## PtNi2Ge [P4/mmm, no. 123]
DFT-r2SCAN results
interband ε2 (0.5 eV): 21
interband ε2 (0.75 eV): 24
interband ε2 (1 eV): 35
interband ε2 (1.25 eV): 49
interband ε2 (1.5 eV): 57
interband ε2 (2 eV): 38

## InIrBa [C2/m, no. 12]
DFT-r2SCAN results
interband ε2 (3 eV): 12
interband ε2 (5 eV): 5.9

## VP3 [Imm2, no. 44]
DFT-r2SCAN results
interband ε2 (0.5 eV): 26
interband ε2 (0.75 eV): 14
interband ε2 (1 eV): 13
interband ε2 (1.25 eV): 14
interband ε2 (1.5 eV): 16
interband ε2 (2 eV): 16

## CuIr2Hf [P4/mmm, no. 123]
DFT-r2SCAN results
interband ε2 (3 eV): 24
interband ε2 (5 eV): 12